First-principles data

[r2SCAN] tetragonal ScZrRuRh (space group P4mm, #99): Sc 3d projected DOS at the Fermi level (states/eV per Sc atom) = 0.24, Zr 4d projected DOS at the Fermi level (states/eV per Zr atom) = 0.30, Ru 4d projected DOS at the Fermi level (states/eV per Ru atom) = 0.12, Rh 4d projected DOS at the Fermi level (states/eV per Rh atom) = 0.32